According to M06-SX, SrMoS4 in I41/amd has a theoretical smallest valence-to-conduction band gap at the same k-point of 2.136 eV.
According to DFT-r2SCAN, Ge2SnSiO8 in Pmmm has a theoretical smallest valence-to-conduction band gap at the same k-point of 2.348 eV.